Computed values

According to r²SCAN, Al2SbAs in P-421m, No. 113 (superlattice, 2/2 stacking) has an optical absorption threshold at 10 per micron of 2.643 eV, a reflectance (589 nm) of 31.58 %, a 589 nm refractive index of 3.565, a 589 nm extinction coefficient of 0.062, a 193 nm refractive index of 1.211 and a 193 nm extinction coefficient of 2.401.
At the WC level, Sn2Sb2O4ICl in Amm2, No. 38 (remark: doubtful: it includes the strain energy of another functional's geometry) shows a ΔE_f of -1.2 eV atom⁻¹.
At the PBEsol level, MgTaPtAu in P4mm, No. 99 (superlattice, 3/3 stacking) shows a DOS within ~0.4 eV of E_F of 0.472 states/eV per atom.
According to r²SCAN, Nb2Mo5W5 in P2/m, No. 10 (superlattice, 1/1 stacking) has an avg. distance from W to its 8 NNs of 2.751 angstrom and an avg. distance from Mo to its 8 NNs of 2.750 angstrom.
At the r²SCAN level, MgMnMo2O8 in P2 (1 + 1 superlattice) shows a maximum local spin moment of 4.356 μB.
At the PBEsol level, Hf2Zr2CN2 in P2, No. 3 (superlattice, 2/2 stacking) shows a DOS within ~0.4 eV of E_F of 0.492 states/eV per atom.
At the PBEsol level, Pt2B in Pnnm, No. 58 shows a bulk modulus of 254 GPa.
At the SevenNet-0 (machine-learned potential) level, an isolated sheet of NpO2F2 (remark: doubtful: it includes the strain energy of another functional's geometry) shows a ΔE_f of -3.0 eV atom⁻¹.
At the PBEsol level, Ir2Rh4Al3Ga3 in Pmmm (2 + 2 superlattice) shows a DOS within ~0.4 eV of E_F of 0.375 states/eV per atom.
At the HSE06 level, HgCdSe2 in I-42d, No. 122 shows a direction-averaged hole mass m_h (harmonic mean) of 0.145 m_0.
At the HSE12s level, CaIrPtSiGe in P21/m, No. 11 (superlattice, 2/2 stacking) shows a DOS within ~0.4 eV of E_F of 0.275 states/eV per atom.
At the PBEsol+DMFT level, TaNbFe4Pt2 in P4/mmm, No. 123 (superlattice, 1/1 stacking) shows a highest long-lived on-site d-electron moment in the paramagnetic (PM) phase of 0.804 μB, a maximum equal-time d-shell moment of 1.929 μB and a ratio of the quasiparticle effective mass to the band mass of 1.990.
At the vdW-DF2 level, LuScMn2Ru2Si4 in C222, No. 21 shows a DOS within ~0.4 eV of E_F of 0.486 states/eV per atom, a degree of spin polarisation around E_F of -2.15 % and a maximum local spin moment of 2.528 μB.
According to r²SCAN, Pt2SnGeO2 in Pc, No. 7 (superlattice, 1/1 stacking) has an electron effective mass of 0.29 m_0.
According to r²SCAN, W4BC in Pca21, No. 29 (superlattice, 2/2 stacking) has a DOS within ~0.4 eV of E_F of 0.430 states/eV per atom.
According to PBEsol, ScNbO4 in P21212 has a bulk modulus of 184 GPa.